With r2SCAN meta-GGA, we obtain for Co substituting for Ga in rock-salt GaTe (space group Fm-3m) (1 in 16) a lattice parameter a of 5.832 angstrom, an average nearest-neighbor distance at the 6-coordinate dopant site of 2.662 angstrom and a relative change in volume per atom of -1.677 %.
With r2SCAN meta-GGA, we obtain for Hf2CuGa2 (space group P4/mbm, tetragonal) a lattice parameter a of 6.367 angstrom, a c of 4.183 angstrom, a density ρ of 10.97 g/cm³, a ⟨dNN⟩ of 2.567 angstrom and a minimum interatomic distance of 2.464 angstrom.
With GGA-PBEsol, we obtain for Re substituting for Mn (site 3 of 3) in Mn7Fe9 (space group Pm-3m) (1 in 14) a lattice parameter a of 5.576 angstrom, an average nearest-neighbor distance at the 8-coordinate dopant site of 2.454 angstrom and a relative change in volume per atom of 1.461 %.
Calculations on substitutional Gd on the La site (site 2 of 3) in La5NS4 (space group C2/m, monoclinic) (substitution level 1/15) with GGA-PBEsol yield a lattice parameter a of 6.847 angstrom, a lattice parameter b of 3.955 angstrom, a c of 16.99 angstrom, an average nearest-neighbor distance at the 6-coordinate dopant site of 2.688 angstrom and a relative change in volume per atom of -0.995 %.
Calculations on substitutional Cu on the Hg site (site 3 of 5) in CdHg5Te6 (space group P1, triclinic) (substitution level 1/10) with r2SCAN meta-GGA yield a lattice parameter a of 4.579 angstrom, a lattice parameter b of 7.963 angstrom, a c of 12.20 angstrom, an average nearest-neighbor distance at the 4-coordinate dopant site of 2.595 angstrom and a relative change in volume per atom of -3.378 %.
With r2SCAN meta-GGA, we obtain for PbCdSn2Se4 (space group Cccm, orthorhombic) a lattice parameter a of 8.498 angstrom, a lattice parameter b of 11.89 angstrom, a c of 8.494 angstrom, a density ρ of 6.758 g/cm³, a ⟨dNN⟩ of 2.914 angstrom and an average distance between Cd and its 6 nearest neighbours of 2.946 angstrom.
With r2SCAN meta-GGA, we obtain for Mo substituting for Au in Au (space group Fm-3m) (1 in 27) a lattice parameter a of 4.126 angstrom, an average nearest-neighbor distance at the 12-coordinate dopant site of 2.902 angstrom and a relative change in volume per atom of 0.177 %.
Calculations on substitutional Mg on the Zn site in AuZnGe (space group F-43m, cubic) (substitution level 1/8) with r2SCAN meta-GGA yield a lattice parameter a of 6.092 angstrom, an average nearest-neighbor distance at the 4-coordinate dopant site of 2.670 angstrom and a relative change in volume per atom of 0.765 %.